First-principles data

crystal; system; theory; remark; result
an isolated pair of neutral Mo and In atoms; lowest electronic state found; scalar-relativistic r2SCAN; -; "HOMO energy at 0.35 Å -3.92 eV; HOMO energy at 0.4 Å -4.13 eV; HOMO energy at 0.45 Å -3.98 eV; HOMO energy at 0.5 Å -4.09 eV; HOMO energy at 0.6 Å -4.21 eV; HOMO energy at 0.7 Å -3.88 eV"
SiH3(NiPr2) adsorbed on bare Ta(110); coverage 0.81 per nm², reacted: split into SiC6H14N (on Ta) and 3 × H (on Ta), 3 Si-H bonds opened; rev-vdW-DF2; "the same calculation in r2SCAN+rVV10 missed its lab check; other products may be lower"; reactive chemisorption energy, gas-phase reference (negative = exothermic) -4.89 eV
amorphous Al2O3 with 7.2 OH/nm²; "reaction C2H3O2* + H2 → AcOH + H* at a full inhibitor layer of acetic acid (bound by AcOH + OH* → C2H3O2* + H2O; 5.4 per nm²), 1.11 nm² cell, gas at 10 Pa"; transition-state theory on ωB97M-V//r2SCAN+rVV10; "r2SCAN+rVV10 missed its lab check on layers' densities and losses; one patch of a glass that a learned potential made; the loss may only thin the layer; the reference surface relaxed to a lower form; the slab has a lower form"; "lg(r_net / s⁻¹) per site, competing pathways excluded, T = 150 °C -16.0; lg(r_net / s⁻¹) per site, competing pathways excluded, T = 250 °C -12.1; lg(r_net / s⁻¹) per site, competing pathways excluded, T = 350 °C -9.8; lg(r_net / s⁻¹) per site, competing pathways excluded, T = 450 °C -8.1"
Nb adatom on the C40 NbSi2(10-11) slab terminated by a layer of Si atoms; ideal cut; DFT (PBEsol); "the same calculation in r2SCAN missed its lab check on pure metals' adatoms; its lowest form is Nb on Si's site plus Si adatom; a lower path may exist; may depend on the cell's size; may not be converged with the cell's size; uses lower magnetic states in which it wasn't relaxed; another, rearranged cut of this plane is lower; this ideal face wouldn't be stable in equilibrium"; "diffusion barrier across [010] measured from the lowest-energy metastable state on the pathway 2.02 eV; energy of the saddle point for diffusion perpendicular to [010] with respect to the unreconstructed defect 1.68 eV"